transition-state theory on optB88-vdW//r2SCAN+rVV10 gives the reaction PCl3 → PCl2* + Cl* (opening one of the surface's Si-O bonds) on dried amorphous SiO2, with strained, exposed Si and 1.4 free OH per nm² (1.45 nm² cell, gas at 10 Pa) (remark: r2SCAN+rVV10 missed its lab check on sticking probabilities; one patch of a glass that a learned potential made; the slab has a lower form) a Arrhenius activation energy of the reaction from the adsorbed state (250 °C) of 0.61 eV, a log10 of the rate constant of the reaction from the adsorbed state in s⁻¹ (250 °C) of 5.5, a log10 of the reverse rate constant in s⁻¹ (250 °C) of -0.7 and a log10 of the forward rate per site in s⁻¹, ignoring the reverse reaction (250 °C) of 0.0. transition-state theory on r2SCAN+rVV10 predicts that the reaction [C6H4N3]* + Mo(CO)6 → [C6H4N3]Mo(CO)5* + CO at a full inhibitor layer of benzotriazole (bound by benzotriazole + OH* → C6H4N3* + H2O; 3.6 per nm²) on amorphous Al2O3 with 7.2 OH per nm² (1.11 nm² cell, gas at 10 Pa) (remark: not checked against measurements; one patch of a glass that a learned potential made; the slab has a lower form; with estimated vibrations) has a Arrhenius activation energy of the reaction from the adsorbed state (250 °C) of 1.78 eV, a log10 of the prefactor of the reaction from the adsorbed state in s⁻¹ (250 °C) of 12.3, a log10 of the rate constant of the reaction from the adsorbed state in s⁻¹ (250 °C) of -4.9, a log10 of the reverse rate constant in s⁻¹ (250 °C) of 4.1 and a log10 of the reaction probability per collision (250 °C) of -16.6. transition-state theory on r2SCAN+rVV10 gives the reaction HfCl4 → HfCl3* + Cl* at a full inhibitor layer of isopropanol (bound by iPrOH → C3H7O* + ½ H2; 3.8 per nm²) on clean Ru(0001) surface (lateral cell area 1.57 nm², under 10 Pa of gas) (remark: not checked against measurements; from a constrained structure, not a true saddle; the inhibitors move aside, over an unknown barrier; the top may be a constrained point on the way into the layer; with estimated vibrations) a Arrhenius activation energy of the reaction from the adsorbed state (250 °C) of 0.27 eV, a log10 of the prefactor of the reaction from the adsorbed state in s⁻¹ (250 °C) of 13.0, a log10 of the rate constant of the reaction from the adsorbed state in s⁻¹ (250 °C) of 10.4, a log10 of the reverse rate constant in s⁻¹ (250 °C) of -4.6 and a log10 of the reaction probability per collision (250 °C) of -2.9. transition-state theory on optB88-vdW//r2SCAN+rVV10 gives the reaction Si2Cl6 → Si2Cl3* + Cl* + Cl* + Cl* (in which further bonds part too) on clean W(110) surface (lateral cell area 1.13 nm², under 10 Pa of gas) (remark: r2SCAN+rVV10 missed its lab check on sticking probabilities; a lower, reacted state exists) a Arrhenius activation energy of the reaction from the adsorbed state (250 °C) of 0.11 eV, a log10 of the rate constant of the reaction from the adsorbed state in s⁻¹ (250 °C) of 11.2 and a log10 of the reaction probability per collision (250 °C) of -0.4. transition-state theory on rev-vdW-DF2//r2SCAN+rVV10 gives the reaction C3H7Cl2OSi* + H2O → C3H8Cl2OSi + OH* at a full inhibitor layer of trichloro(propyl)silane (bound by Si(nPr)Cl3 + H* → SiC3H7Cl2* + HCl; 2.5 per nm²) on OH-terminated amorphous HfO2 (6.7 OH nm⁻²) (lateral cell area 1.19 nm², under 10 Pa of gas) (remark: r2SCAN+rVV10 missed its lab check on layers' densities and losses; one patch of a glass that a learned potential made) a Arrhenius activation energy of the reaction from the adsorbed state (250 °C) of 0.83 eV, a log10 of the rate constant of the reaction from the adsorbed state in s⁻¹ (250 °C) of 3.7, a log10 of the reverse rate constant in s⁻¹ (250 °C) of 10.7, a Arrhenius activation energy of desorption of the gaseous product (250 °C) of 0.63 eV, a log10 of the rate constant of desorption of the gaseous product in s⁻¹ (250 °C) of 12.6 and a log10 of the reaction probability per collision (250 °C) of -7.2. transition-state theory on r2SCAN+rVV10 gives the reaction [C4H4N]* + Ru(tmm)(CO)3 → [C4H4N]Ru(tmm)(CO)2* + CO (Ru(tmm)(CO)3 = tricarbonyl(trimethylenemethane)ruthenium) at a full inhibitor layer of pyrrole (bound by pyrrole → C4H4N* + ½ H2; 3.9 per nm²), less one molecule per cell, on bare TiN(100) (1.78 nm² cell, gas at 10 Pa) (remark: not checked against measurements; an unconfirmed saddle; with estimated vibrations) a Arrhenius activation energy of the reaction from the adsorbed state (250 °C) of 1.71 eV, a log10 of the prefactor of the reaction from the adsorbed state in s⁻¹ (250 °C) of 13.1, a log10 of the rate constant of the reaction from the adsorbed state in s⁻¹ (250 °C) of -3.4, a log10 of the reverse rate constant in s⁻¹ (250 °C) of 11.1 and a log10 of the reaction probability per collision (250 °C) of -9.7. transition-state theory on r2SCAN+rVV10 predicts that the reaction N-H* + RuCpEt(CO)2 → N-RuEt(CO)2* + CpH (RuCpEt(CO)2 = dicarbonyl(cyclopentadienyl)(ethyl)ruthenium) at a full inhibitor layer of acetylacetone (enol) (bound by Hacac + NH2* → C5H7O2* + NH3; 3.4 per nm²), less one molecule per cell, on amorphous Si3N4 film surface with NH2 and NH site densities of 4.3 and 4.3 nm⁻², respectively (lateral cell area 1.16 nm², under 10 Pa of gas) (remark: not checked against measurements; an unconfirmed saddle; its edge-sharing tetrahedra may be unusually reactive; one patch of a glass that a learned potential made; the slab has a lower form; with estimated vibrations) has a Arrhenius activation energy of the reaction from the adsorbed state (250 °C) of 2.40 eV, a log10 of the prefactor of the reaction from the adsorbed state in s⁻¹ (250 °C) of 12.3, a log10 of the rate constant of the reaction from the adsorbed state in s⁻¹ (250 °C) of -10.8, a log10 of the reverse rate constant in s⁻¹ (250 °C) of 10.1 and a log10 of the reaction probability per collision (250 °C) of -21.6.